{"formula": "a single Au adatom on Cu(110) under 1.5% of biaxial tension", "xc": "r2SCAN+rVV10", "closest Cu separation at the diffusion saddle point (lowest-barrier hop) [Å]": 2.44, "vertical distance above the clean surface's outermost atom at the saddle of the minimum-barrier hop [Å]": 1.30, "Bader charge at the saddle point of the lowest-barrier hop [e]": -0.40, "magnitude of the Hirshfeld atomic spin population N↑ − N↓ of the adatom at the easiest hop's saddle point [μB]": 0.00}
{"formula": "amorphous indium gallium oxide with an atomic In:Ga ratio of 1:1", "case": "O atom (bonded to 2 In and 1 Ga at 1.82 to 2.12 Å), no defects, quench #5", "xc": "HSE06 on r2SCAN geometries", "remark": "such values missed their lab check; a learned potential made the glass", "oxygen-17 quadrupolar coupling C_Q [MHz]": 4.75}
{"formula": "amorphous indium gallium oxide with an atomic In:Ga ratio of 1:2", "case": "O atom (bonded to 1 In and 2 Ga; 2.66 Å from the defect) at an O vacancy (charge +2; the missing O was bonded to 3 Ga; nearest metals Ga at 2.1 Å, Ga at 2.4 Å, Ga at 2.5 Å, In at 3.2 Å and Ga at 3.3 Å)", "xc": "r2SCAN meta-GGA", "remark": "such values missed their lab check; a learned potential made the glass", "oxygen-17 quadrupolar coupling C_Q [MHz]": 5.42, "EFG asymmetry parameter η": 0.43}
{"formula": "amorphous gallium zinc oxide with an atomic Ga:Zn ratio of 1:2", "case": "O atom (bonded to 1 Ga and 3 Zn; 3.24 Å from the defect) at interstitial H (charge -1; as a hydroxyl; nearest metals Ga at 2.3 Å, Zn at 2.4 Å, Ga at 2.6 Å, Ga at 2.7 Å and Zn at 2.8 Å)", "xc": "HSE06 on r2SCAN geometries", "remark": "such values missed their lab check; a learned potential made the glass; it may ionize in a larger cell; metals trap two of the electrons, and in HSE06 such forms are almost never as stable as charge +1", "oxygen-17 quadrupolar coupling C_Q [MHz]": 2.85}
{"formula": "NiF₂ (110) surface", "case": "top Ni atom (originally bonded to 5 F) carrying 1 NMe2 (the surface has 1 F fewer), surface unit cell of 1.20 nm²", "xc": "r2SCAN+rVV10", "atoms-in-molecules (AIM) Bader charge of Ni [e]": 1.36, "total Bader charge on the ligands [e]": -0.40, "outward shift of the Ni atom [Å]": 0.06, "shortest bond length between the Ni atom and the surface [Å]": 2.05, "number of unbroken bonds between the Ni atom and the surface": 5}
{"formula": "HfO2", "sg": "Pca21", "case": "Ti on Hf's site next to a vacancy of O, charge -2, spin 1, on the O site with 4 Hf at a mean 2.18 Å, about C1 symmetry, nucleus: Hf with 7 O at 2.05 to 2.23 Å, 3.5 Å from the atom with the most spin", "xc": "HSE06 hybrid DFT", "remark": "the electron may be partly the host's own", "spin density integrated over the atom's Voronoi cell [electrons]": 0.003, "d-orbital spin population in the atom's PAW sphere [electrons]": 0.003}
{"formula": "O vacancy with 2 N in place of 2 O beside it near the interface of amorphous HfO₂ on amorphous In₂O₃", "case": "a-In₂O₃ side of interface 1, d = 2.4 Å", "xc": "HISS", "remark": "one site in one model; one charge is only metastable; the defect moves or rebonds away from this site; a nearby site is lower; a lower state of another sort isn't counted; an unsure charge correction; the same calculation in HSE06 missed its lab check", "ε(+5/+4) − E_VBM, a-In₂O₃ [eV]": 5.40}
{"formula": "bare Ru(0001)", "case": "band of the antisymmetric N-C stretch of CH3 bonded to N (mixed with the rock of CH3 bonded to N; the 2nd highest in wavenumber of 3 such; one mode per cell) at the reacting site after the step Ti(NMe2)4 → Ti(NMe2)3* + NMe2*, 1.0 nm² cell", "xc": "DFT (PBEsol)", "remark": "not checked against measurements; the product may have lower forms", "surface-normal component of the infrared intensity per cell [km/mol]": 0.2}
{"formula": "carbon (C)", "sg": "Fd3̄m", "case": "Mg–vacancy pair (V_C–Mg_C), μ_tot(q = 0) = 0 μB, μ_tot(q = -1) = 1 μB, q = -1 in a metastable atomic configuration", "xc": "HISS", "remark": "may be a broken-symmetry spin state; such values missed their lab check", "vertical photoluminescence energy for electron capture at charge 0 [eV]": 3.07, "vertical absorption energy for exciting an electron from the defect at charge -1 to the conduction band [eV]": 3.49, "vertical photoluminescence energy for hole capture at charge -1 [eV]": 2.53, "vertical excitation energy from the VBM to the defect level, initial charge state 0 [eV]": 2.95}
{"formula": "monoclinic ZrO2", "sg": "P21/c", "case": "Pb on Zr's site, charge -1, spin 1/2, about C1 symmetry, nucleus: Pb with 7 O at 2.17 to 2.48 Å, part of the defect and with the most spin", "xc": "HSE06 hybrid DFT", "remark": "this charge is never the stable one", "spin density integrated over the atom's Voronoi cell [electrons]": 0.339, "local s-channel spin population (PAW-sphere projection) [electrons]": 0.356, "d-orbital spin population in the atom's PAW sphere [electrons]": 0.001}
{"formula": "W-doped InGaZnO₄ (R3m, 6.25% of Ga sites, 7.7×10²⁰ cm⁻³)", "case": "Ga and Zn in different layers, q = 0 dopant with periodic images, r2SCAN lattice of the undoped host, site point group 3m, no SOC", "xc": "r2SCAN meta-GGA", "remark": "not checked against measurements; another form is close in energy, and other methods may prefer it", "second-lowest majority-spin W d conduction-band level, mean energy above the VBM [eV]": 3.67, "second-lowest majority-spin W d conduction-band level bottom above the VBM [eV]": 3.64, "highest energy of the second majority-spin W d-like level from the bottom in the conduction band above the top of the valence band [eV]": 3.72, "occupation of the second-lowest W-d state within the conduction band (majority-spin channel) [%]": 0.0, "percentage of the second-lowest majority-spin W d level in the conduction band residing on the W atom [%]": 60}
{"formula": "lattice diffusion of C in Mo", "xc": "DFT (PBEsol)", "remark": "the same calculation in r2SCAN missed its lab check", "diffusion barrier of interstitial C [eV]": 1.33}
{"formula": "reaction Ni(EtCp)2(g) + Al(CH3)3(g) → NiAl(s) + 2 cyclo[C(CHCH3)CHCHCHCH](g) + 3/2 C2H4(g) + 5/2 H2(g)", "xc": "ωB97M(2) with measured sublimation enthalpies and rev-vdW-DF2's formation energy of the solid", "remark": "the same calculation in ωB97M-V missed its lab check", "298 K reaction enthalpy [eV]": 2.73}
{"formula": "4H-SiC", "sg": "P63mc", "case": "Ru on Si's site, 4H polytype, charge +1, spin 1/2, on the hexagonal site of Si, about C1 symmetry, nucleus: Si with 4 C at 1.88 to 1.91 Å, 3.11 Å from the atom with the most spin", "xc": "PBEsol on HSE06 geometries", "remark": "sensitive to the k-mesh", "spin density integrated over the atom's Voronoi cell [electrons]": 0.018}
{"formula": "gas-phase dissociative electron attachment e⁻ + W(O)Et4 → W(O)Et3 + C2H5⁻", "xc": "PBE0-D3(BJ)//ωB97X-D3(BJ)", "remark": "not checked against measurements", "reaction threshold energy from thermochemistry at 0 K [eV]": 2.11}
{"formula": "SiClF₃* scission to SiClF₂* + F* on Si-terminated ZrSi₂ (021) (axis convention c < a < b)", "xc": "harmonic transition-state theory on rev-vdW-DF2", "remark": "this method missed its lab check on barriers; the saddle is mainly another motion than the bond's breaking", "log10 k_fwd (s⁻¹) at 200 °C": 8.4, "log10 k_fwd (s⁻¹) at 300 °C": 9.0, "log10 k_fwd (s⁻¹) at 400 °C": 9.4, "log10 of the reverse rate coefficient in s⁻¹ per surface site at 300 °C, for unit coverages of the reacting species": 1.6, "log₁₀ of the surface reaction probability per collision from the gas phase at 300 °C": -4.9}
{"formula": "amorphous In-Ga-Zn-O (In:Ga:Zn = 5:1:6)", "case": "O atom (bonded to 1 In, 1 Ga and 2 Zn; 3.04 Å from the defect) at an O vacancy holding one H (charge +1; as H on metal; the missing O was bonded to 4 Zn; nearest metals Zn at 1.9 Å, Zn at 1.9 Å, Zn at 1.9 Å, Zn at 2.2 Å and Ga at 3.4 Å)", "xc": "r2SCAN meta-GGA", "remark": "not checked against measurements; a learned potential made the glass; without the cell's charged background, about 0.2 eV higher per unit of positive charge; with the core hole its sign may differ", "O 1s binding energy shift in the initial-state approximation, relative to the O mean in the pristine film [eV]": 0.31, "initial-state O 1s core-level shift (CLS) from the same atom's binding energy in the pristine structure [eV]": -0.14}
{"formula": "amorphous In-Ga-Zn-O (In:Ga:Zn = 2:1:2)", "case": "In atom (with a share of the trapped electrons; neighbours O at 2.07, 2.22, 2.27 and 2.46 Å; nearest metal In at 2.87 Å; 2.97 Å from the defect) at interstitial H (charge -1; as a hydroxyl; nearest metals Zn at 2.5 Å, In at 2.8 Å, In at 3.0 Å, In at 3.1 Å and Zn at 3.2 Å)", "xc": "LAK ΔSCF on r2SCAN geometries", "remark": "not checked against measurements; a learned potential made the glass; metals trap two of the electrons, and in HSE06 such forms are almost never as stable as charge +1; without the cell's charged background, about 0.2 eV higher per unit of positive charge", "In 3d core-level binding energy shift relative to the In average in the defect-free film [eV]": -0.40}
{"formula": "hafnium silicate (HfSiO₄)", "sg": "I4₁/amd", "case": "Sc dopant on a Hf site (Sc_Hf), charge 0, spin 1/2, about C1 symmetry, nucleus: O with 1 Si at 1.67 Å, 1 Hf at 2.16 Å and 1 Sc at 2.71 Å, with the most spin", "xc": "PBEsol on HSE06 geometries", "remark": "a lower, rearranged state exists", "¹⁷O isotropic hyperfine coupling constant [MHz]": -21.1, "¹⁷O anisotropic hfi parameter (A∥ − a)/2 [MHz]": -61.0, "oxygen-17 quadrupole coupling constant (QCC) [MHz]": -5.61, "spin density integrated over the atom's Voronoi cell [electrons]": 0.401}
{"formula": "wurtzite zinc oxide", "case": "vacancy-S pair (V_O–S_O), μ_tot(q = +2) = 0 μB, μ_tot(q = +1) = 1 μB, q = +1 in a metastable atomic configuration", "xc": "HISS", "remark": "one charge is never the lowest (negative U); such values missed their lab check", "Franck–Condon relaxation energy in charge state +2 after a vertical transition from charge state +1 [eV]": 1.36, "mean number of phonons emitted (Huang–Rhys factor) on relaxing in charge state +2 from the charge +1 geometry": 81, "ħΩ (charge +2, +2/+1 configuration coordinate) [meV]": 15, "ħΩ (charge +1, +2/+1 configuration coordinate) [meV]": 16, "photoluminescence linewidth at 0 K for recombination of a valence-band hole with the defect in charge state +1 [eV]": 0.43}
{"formula": "sapphire (alumina)", "case": "N-Ca pair (N_O–Ca_Al), charge +1, spin 1/2, about C1 symmetry, nucleus: N with 1 O at 1.42 Å, 2 Al at 1.88 to 1.90 Å and 1 Ca at 2.40 Å, part of the defect and with the most spin", "xc": "HSE06 hybrid DFT", "remark": "this charge is never the stable one", "p-orbital spin population in the atom's PAW sphere [electrons]": 0.431}
{"formula": "HfO2/SiO2 on Si(001)", "case": "Si atom (bonded to 4 O at 1.60 to 1.63 Å; bonded to the added O; 1.7 Å into the amorphous SiO2 from the SiO2/HfO2 interface nearest the channel's upper face) at interstitial O (charge -2; 3.1 Å into the amorphous SiO2 from the SiO2/HfO2 interface nearest the channel's upper face) in a stack", "xc": "PBEsol ΔSCF on HSE06 geometries", "remark": "atoms' shifts narrowly missed their lab check; one small model of the interface; includes a wider rearrangement of the stack; atoms move off their sites; the frozen core made Si's shifts 12% too large in test molecules; includes this model's interface dipole", "Si 2p BE shift (zero at the mean line inside defect-free Si) [eV]": 2.58, "Si 2p core-level shift in the initial-state approximation, relative to the average for atoms inside the silicon in the absence of the defect [eV]": 0.51, "final-state shift ΔE_FS(Si 2p) from the mean line inside defect-free Si [eV]": 2.07}
{"formula": "gaseous InOCl", "case": "name: chlorooxoindium", "xc": "binary-encounter-Bethe (BEB) theory on G0W0 levels//ωB97X-D3(BJ)", "remark": "not checked against measurements", "Maxwellian-averaged ionization rate coefficient at an electron temperature of 2 eV [m³/s]": 2.5e-16, "Maxwellian-averaged ionization rate coefficient at an electron temperature of 3 eV [m³/s]": 2e-15, "Maxwellian-averaged ionization rate coefficient at an electron temperature of 5 eV [m³/s]": 1.3e-14, "Maxwellian-averaged ionization rate coefficient at an electron temperature of 10 eV [m³/s]": 6.5e-14}
{"formula": "bare GaN(101̄0) surface", "case": "ordered monolayer of the carboxylic acid C7HF5O2 (R-COOH → RCOO* + H*, R = pentafluorophenyl, H* on a surface anion), molecular coverage 4.06 nm⁻², 2 per periodic cell", "xc": "rev-vdW-DF2", "remark": "this kind of calculation missed its lab check", "monolayer thickness (top atom of the uncoated surface to top atom of the molecules, excluding H) [Å]": 7.7}
{"formula": "cristobalite-like germanium diselenide", "sg": "I4̄2d", "case": "Sn dopant on a Se site (Sn_Se)", "xc": "DD-RSH-CAM", "remark": "a charge may not be stable; a further charge may be stable", "highest stable charge state [e]": 4}
{"formula": "α-cristobalite SiO2(101) with 4.9 single silanols per nm²", "case": "reaction Ta-O-H* + LaCp3 → Ta-O-La(C5H5)2* + CpH (next cycle's ligand exchange; following O-H* + TaCl5 → O-TaCl4* + HCl and then O-TaCl4* + H2O → O-TaCl3(OH)* + HCl and then O-TaCl3(OH)* + H2O → O-TaCl2(OH)2* + HCl and then O-TaCl2(OH)2* + H2O → O-TaCl(OH)3* + HCl and then O-TaCl(OH)3* + H2O → O-Ta(OH)4* + HCl; the grafted Ta is bonded to one O and one OH of the surface), 1.63 nm² cell", "xc": "r2SCAN+rVV10", "remark": "this method missed its lab check on barriers", "energy barrier relative to the adsorbed reactants [eV]": 0.33, "TS energy relative to isolated reactants [eV]": -1.30, "E_a,rev (from adsorbed products) [eV]": 0.36, "overall barrier height including desorption, max(E_j − E_i) over all states i and later states j [eV]": 0.79}
{"formula": "AlN(10-10), with one NH2 on each top Al and one H on each top N", "case": "band of the bend of NH bonded to Al and Hf (mixed with the antisymmetric Hf-N stretch of NH2 bonded to Hf; the lower in wavenumber of 2 such; one mode per cell) at the reacting site after the step N-H* + N-Hf(NH2)3* → (N)2Hf(NH2)2* + NH3 (earlier: HfCl4 binds at N-H and loses Cl as HCl, then NH3 replaces the grafted group's Cl with NH2, releasing HCl (three times)), 0.9 nm² cell", "xc": "r2SCAN+rVV10", "remark": "the product may have lower forms", "harmonic vibrational wavenumber ν̃ [cm-1]": 560}
{"formula": "bixbyite scandium oxide", "case": "Al dopant on a Sc site (Al_Sc), charge -1, C1 but nearly S6 symmetry, atom: the defect's Al, with 6 O as neighbours", "xc": "r2SCAN meta-GGA", "ω_E (stiffest axis, all other atoms clamped) [cm-1]": 413, "Einstein wavenumber along the intermediate principal axis (all other atoms fixed) [cm-1]": 373, "single-atom vibrational frequency in the softest direction with all other atoms frozen [cm-1]": 338}
{"formula": "reaction Rh(acac)(cod)* → Rh(acac)* + cod* on Rh(111) precovered with 4.5 C2H5 per nm²", "case": "1.57 nm² cell, acac: acetylacetonate, cod: 1,5-cyclooctadiene", "xc": "harmonic transition-state theory on r2SCAN+rVV10//rev-vdW-DF2", "remark": "the same calculation in rev-vdW-DF2 missed its lab check on clean surfaces' barriers; the slab's lower magnetic state isn't used; may be too fast, as any rise to the separated fragments isn't counted", "log10 k_fwd (s⁻¹) at 200 °C": -13.1, "log10 k_fwd (s⁻¹) at 300 °C": -8.4, "log10 k_fwd (s⁻¹) at 400 °C": -5.1, "log10 of the reactive sticking coefficient at 300 °C, neglecting site blocking by the layer": -18.1}
{"formula": "zinc-blende ZnS", "case": "S-on-Zn antisite (S_Zn), N↑ − N↓ equivalent to 0 μB at q = 0 and 1 μB at q = -1", "xc": "HSE06 hybrid DFT", "remark": "one vibration describes it poorly; such values missed their lab check", "mean number of phonons emitted (Huang–Rhys factor) on relaxing in charge state 0 from the charge -1 geometry": 53, "ħΩ (charge 0, 0/-1 configuration coordinate) [meV]": 17, "mean number of phonons emitted (Huang–Rhys factor) on relaxing in charge state -1 from the charge 0 geometry": 76, "ħΩ (charge -1, 0/-1 configuration coordinate) [meV]": 16, "photoluminescence linewidth at 0 K for recombination of a valence-band hole with the defect in charge state -1 [eV]": 0.25}
{"formula": "[Ce(P₂O₇)(H₂O)₆]⁻(aq)", "case": "square antiprismatic, doublet, ligand bound by 2 phosphoryl O; ligand, in any protonation state: pyrophosphate", "xc": "ωB97M-V/SMD//B3LYP-D4 with 12 explicit outer waters", "summed IAO partial charge of the outer waters [e]": -0.18}
{"formula": "sublimation Au2(C10H17N2)2(s) → Au2(C10H17N2)2(g) (C10H17N2 has SMILES CC1(C)CC2CC(C)(C)[N-]C2=N1)", "case": "Pbca molecular crystal, 4 f.u. per primitive cell", "xc": "r2SCAN-D4//rev-vdW-DF2", "remark": "the same calculation in rev-vdW-DF2 missed its lab check on differences between like compounds", "latent heat of sublimation at 298 K [kJ/mol]": 147.1}